Computed values

Pb3Hg2Se5 (R3m) / r2SCAN meta-GGA / hole mass (harmonic mean over directions): 0.573 m_e
rhombohedral Ga₃Al₄Sb₇ (R3m, rhombohedral) / DFT (PBEsol) / hole mass (harmonic mean over directions): 0.093 m_e / shear modulus (Hill average): 29.97 GPa / Young's modulus (Hill average): 75.62 GPa / elastic constant C11: 97.98 GPa / elastic constant C12: 33.00 GPa